Calculated properties

With G₀W₀@r2SCAN, we obtain for hexagonal GeSb4Te7 in P-3m1 a calculated band gap by G0W0 of 0.59 eV. In the lab, GeSb4Te7 (amorphous) shows an optical gap of 0.5 eV (film, optical transmission).
Calculations on trigonal KSr4P2I3 in P-3m1 with DFT-HSE06 yield a calculated band gap of 2.5 eV.
With RPBE, we obtain for a (0001) slab of rhombohedral Hf4P2N3 in R-3m (slab: large) an adsorption energy of CO by RPBE of 0.03 eV.
Calculations on rhombohedral K2Ba5F12 in R-3m with r2SCAN+rVV10 yield a volume of 20 Å³/atom.
Calculations on a (230) slab of orthorhombic Co3SiN4 in Pmn21 with DFT-r2SCAN yield a surface energy of 1.4 J/m2.
With DFT-r2SCAN, we obtain for CuHf8C4S8 in P3m1 a volume of 18 Å³/atom.
Calculations on rhombohedral FrNb3O6 in R-3 with r2SCAN+rVV10 yield a shear modulus of 38 GPa and a Young's modulus of 100 GPa.
With r2SCAN+U+rVV10, we obtain for tetragonal GeTaMoO6 in P42nm a bulk modulus of 242 GPa.
With DFT-r2SCAN, we obtain for Pd2B in Pa-3 a formation energy of -0.2 eV/atom.
Calculations on cubic Hg4B6O13 in I-43m with DFT-r2SCAN yield a formation energy of -1.8 eV/atom.
Calculations on the (001) surface of Ge11Se20F4 in P-4 with band alignment in G0W0 (on r2SCAN's bands) yield an ionisation energy by G0W0 at the most stable face of 8.26 eV and an electron affinity by G0W0 of 5.33 eV.
With DFT-r2SCAN, we obtain for SrCa2Ni3Ir3 in C2/m a shear modulus of 55 GPa and a Young's modulus of 146 GPa.
With r2SCAN+U, we obtain for triclinic EuAg7Mn7InF48 in P1 a volume of 13 Å³/atom.
With DFT-r2SCAN, we obtain for B2 iron rhodium a formation energy of -0.2 eV/atom.
With r2SCAN+rVV10, we obtain for monoclinic Ta2Mo2O11 in C2/m a shear modulus of 57 GPa and a Young's modulus of 141 GPa.
With r2SCAN+U, we obtain for orthorhombic CrMoO4 in Cmmm a density of 5.54 g/cm³ and an energy above competing phases of -13 meV/atom.
Calculations on cubic CaYPd6 in Fm-3m with DFT-r2SCAN yield a bulk modulus of 123 GPa.
Calculations on monoclinic Hf2Ta2C3 in C2/m with DFT-PBEsol yield a net magnetic moment of 0.0 μB/atom.
With DFT-r2SCAN, we obtain for monoclinic CsLa7Ge3Te5 in P21/m a mean surface energy of the equilibrium shape of 0.45 J/m², a share of the equilibrium shape on its main form of face of 47 %, a flatness of the equilibrium shape of 1.64, an elongation of the equilibrium shape of 1, a sphericity of the equilibrium shape of 0.82 and a formation energy of a 5 nm particle of -1.411 eV per atom.
Calculations on silicon-I with r2SCAN+rVV10 yield a formation energy of 0.0 eV/atom.
With r2SCAN+rVV10, we obtain for rhombohedral CsSc2Se4 in R-3m a density of 4.10 g/cm³, an energy above competing phases of 108 meV/atom, a cohesive energy of 4.56 eV/atom and a states at Fermi level of 0.35 per eV per atom.
Calculations on trigonal K2SbOF5 in P31 with an optimally tuned hybrid with spin-orbit coupling yield a calculated band gap of 7.1 eV.
Calculations on scheelite-type CaMoO4 in I41/a with DFT-r2SCAN yield a formation energy of -2.8 eV/atom. When it is measured, the formation enthalpy is -1541.4 kJ/mol, or -2.6626 eV/atom (single crystal, 298 K).
Calculations on epsilon-iron monosilicide with DFT-PBEsol yield a density of 6.53 g/cm³ and an energy above competing phases of -91 meV/atom. Experimentally, it has a density of 6.1 g/cm³ (cubic, 298 K).
With DFT-r2SCAN, we obtain for the (100) surface of Hf2TaNbC4 in I-4m2 a surface energy of 1.7 J/m2.
With DFT-r2SCAN, we obtain for a neutral O-site vacancy (V(O)) in orthorhombic Sc4HfSiO4(AsO4)4 in Imma (at the O-rich extreme) a formation energy of 2.0 eV.
With DFT-HSE06, we obtain for tetragonal YScRh2Te2 in P-4m2 a calculated least direct gap of 1.01 eV and a calculated band gap with spin-orbit coupling of 0.91 eV.
Calculations on the (100) surface of CaCoGe3 in Pm-3n (no spin) with DFT-r2SCAN yield a surface energy of 0.9 J/m2.
Calculations on Ga3SbCl6 in P21 with DFT-HSE06 yield a calculated band gap of 4.0 eV.
With DFT-HSE06, we obtain for Ti3O5(OH)2 in Cm a net magnetic moment of 0.0 μB/atom.
Calculations on monoclinic Nb3Co3AlSnSb in Cm with DFT-r2SCAN yield a formation energy of -0.4 eV/atom.
Calculations on orthorhombic Rb2(NO2)Br in Pbca with the Bethe-Salpeter equation (on r2SCAN's bands) yield a binding energy of the lowest singlet exciton by the Bethe-Salpeter equation of 4.376 eV, a separation of the lowest singlet from the first that isn't dark of 23 meV and a height of the lowest singlet exciton above the lowest triplet of 1078.0 meV.